Simulation summary

With r2SCAN+D3(BJ)-ATM, we obtain for a Te atom occupying a Se lattice site (Te_Se) (site 5 of 5) in Pt₃TiS₃Se₅ [#8] (1 out of 10) a substitutional energy of 0.26 eV.